First-principles data

## DyCoC (#131)
r2SCAN results
heat of formation: -0.39 eV atom⁻¹